Computed values

NaV3(SO4)2(OH)6 (R-3m) by Meep, on r²SCAN+U with the gap of HSE06 => polarization extinction ratio (PER) of the wire grid at 193 nm 4.0 dB, TM transmittance of the wire-grid polarizer at 193 nm 72 %
PbLi2GeS4 (I-42m, #121), gap: own, wavelength: 193, period: 100, width: 30, height: 150 by Meep, on r²SCAN+rVV10 => polarization extinction ratio (PER) of the wire grid at 193 nm 32.3 dB, TM transmittance of the wire-grid polarizer at 193 nm 26 %